Calculated properties

formula & symmetry & case & theory & remark & result \\
\hline
Mg2CdTe3 & P42/mmc & - & HSE06 & - & calculated smallest valence-to-conduction band separation at the same k-point 2.41 eV; calculated electronic band gap E$_{g}$ with SOC included 2.27 eV \\
Li$_{4}$CaMg$_{2}$Si$_{2}$N$_{6}$ & C2/m, #12 & - & r2SCAN & - & magnetization M 0.00 μ_B/atom \\
LiCa$_{4}$GaAs$_{2}$Te$_{3}$ & P2$_{1}$/c, #14 & - & r2SCAN+rVV10 & - & heat of formation -1.47 eV per atom \\
Pd-Sn compound PdSn$_{2}$ & Cmce, #64 & (201) slab & r2SCAN & - & surface energy γ 0.64 J/m^2 \\
half-Heusler ZrCoSb & F$\bar{4}$3m, #216 & - & r2SCAN+rVV10 & - & volumetric mass density 8.17 g/cm³; decomposition energy ΔE$_{d}$ (compound minus competing phases) -220 meV/atom; cohesive energy of the solid 5.37 eV per atom \\
Zr$_{3}$Co$_{4}$Si$_{4}$ (zirconium cobalt silicide) & I4/mmm, #139 & - & r2SCAN & - & heat of formation -0.77 eV per atom \\
Ta-Nb-Re compound Ta$_{3}$NbRe$_{4}$ & I4/mmm, #139 & - & r2SCAN & - & heat of formation -0.47 eV per atom \\
Li$_{2}$Bi$_{2}$GaO$_{5}$(OH)$_{5}$ & P1, #1 & - & r2SCAN+D4 & - & magnetization M 0.00 μ_B/atom \\
TeO2F2 & P21/c & - & r2SCAN & - & magnetization M 0.00 μ_B/atom \\
CaSi$_{4}$O$_{9}$ & C2, #5 & - & r2SCAN & - & heat of formation -3.05 eV per atom \\
Cu14Ni2Te15 & Pm & (001) surface & PET-MAD, on structures that it relaxed and DFT didn't & on the first side of (001), nearest to Cu and Ni & H$_{2}$ dissociation barrier starting from the gas-phase molecule, with energies and relaxed structures from a machine-learned interatomic potential 0.21 eV; MLIP transition-state energy for H$_{2}$ dissociation on MLIP-relaxed structures 0.21 eV \\
Li$_{3}$Zr$_{6}$N$_{2}$ (lithium zirconium nitride) & P$\bar{3}$m1, #164 & without spin polarization & r2SCAN & - & volume per atom 19.4 Å3/atom \\
Al$_{2}$TeO$_{6}$ & P4$_{2}$/mnm, #136 & - & r2SCAN+rVV10 & - & electron DOS mass 0.46 m_e; valence-band DOS effective mass 1.34 m_e; closest approach in energy of the next band to the lowest conduction band in the vicinity of the CBM 0.73 eV; lightest principal electron mass 0.47 m_e; maximum directional electron effective mass 0.48 m_e; energy separation between the CBM and the opposite-spin conduction band edge 0.00 eV \\
AcO (actinium oxide) & P$\bar{3}$m1, #164 & - & r2SCAN+rVV10 & - & heat of formation -3.02 eV per atom \\
Ni$_{2}$SbTe$_{2}$ & P6$_{3}$/mmc, #194 & - & r2SCAN+rVV10 & - & volumetric mass density 7.88 g/cm³; decomposition energy ΔE$_{d}$ (compound minus competing phases) -29 meV/atom; cohesive energy of the solid 3.78 eV per atom; density of states at the Fermi level 0.43 per eV per atom \\
CuMg15Ni16O32 & I4/mmm & - & HSE06 & - & volume per atom 9.2 Å3/atom \\